Simulation summary

Formula	Symmetry	Case	Method	Result
Rb3BO3	R-3c	start: r²SCAN, carriers: both	G₀W₀@r2SCAN, with spin-orbit coupling where it matters, averaged at 300 K	average electron effective mass (G0W0) 0.57 m₀; ⟨mh*⟩ (G₀W₀) 6.00 m₀
AgCdCuSe4Si	I-4	-	HSE	calculated electronic band gap 1.38 eV
Hf3N2Zr	C2/m	(100) surface plane	r²SCAN	WF 4.64 eV
B6Ti5	Cmmm	-	r²SCAN	ρ 4.59 g/cc; energy above the convex hull of competing phases 3 meV per atom; cohesive energy 6.46 eV atom⁻¹; density of states at the Fermi level 0.36 per eV per atom